Computed values

HSE06 hybrid DFT gives the Ti vacancy in rutile TiO$_2$ (P4$_2$/mnm, No. 136) (charge -1, spin 1/2, about C1 symmetry, nucleus: O with 1 O at 1.30 Å and 2 Ti at 2.14 to 2.37 Å, 1.3 Å from the atom with the most spin) (remark: this charge is never the stable one; the state is in doubt) a p contribution to the site's PAW-sphere spin magnetisation of 0.319 electrons.
r2SCAN molecular dynamics gives the recoil ejection of Ge from the surface of clean Ge(100) (p(2×2), buckled dimers) (kick along the outward normal to the Ge atom, which has 4 Ge-Ge bonds to the surface and lies 1.62 Å below the highest atom, 1.28 nm² cell at 0 K) (remark: this method missed its lab check on differences between elements' cohesive energies; it probably has to squeeze past another atom) a recoil energy at the ejection threshold of 8.82 eV and a recoil-threshold to frozen-atom-removal energy ratio of 1.33.
HISS gives a Si dangling bond (backed by three Si) near the interface of HfSiO4 on Si(001) (0.6 Å into the Si from interface 1, the upper (001) face of Si against HfSiO4, total charge 0, reaction: Si• + H2O → Si-OH + H) (remark: one path at one site in one model; the released atom ends up bonded, not free; an end point may not be fully relaxed; the path dips below its end; the products have a lower arrangement; not checked against measurements) a ΔE$_{FS}$ vs. DB⁰ + H$_2$O(g) of 0.21 eV.
r2SCAN+rVV10 gives EtCOOH adsorbed on bare Co(0001) (molecular adsorption, coverage 1.19 nm⁻²) an energy cost of deforming the surface to its adsorbed geometry of 0.09 eV, a deformation energy of the adsorbate of 0.15 eV, an interaction energy of adsorbate and substrate frozen in their adsorbed geometries of -1.20 eV and a non-local van der Waals contribution to the adsorption energy of -0.38 eV.